DFT results

- TiOI (Pmmn), double counting: following, kelvin: 600: PBEsol+DMFT at 600 K relative DMFT spectral weight of the magnetic ions at the poorer gap edge (taken as 0 for no gap or a gap set by a wide band) 89 %
- NaFeS₂ (I4̄2d), double counting: fixed, kelvin: 600: PBEsol+DMFT at 600 K with a fixed double counting relative DMFT spectral weight of the magnetic ions at the poorer gap edge (taken as 0 for no gap or a gap set by a wide band) 0.0 %
- CsNiO₂ (C2/m), double counting: following, kelvin: 600: PBEsol+DMFT at 600 K relative DMFT spectral weight of the magnetic ions at the poorer gap edge (taken as 0 for no gap or a gap set by a wide band) 53 %
- MnFeO₃ (Cc), double counting: following, kelvin: 600: PBEsol+DMFT at 600 K relative DMFT spectral weight of the magnetic ions at the poorer gap edge (taken as 0 for no gap or a gap set by a wide band) 32 %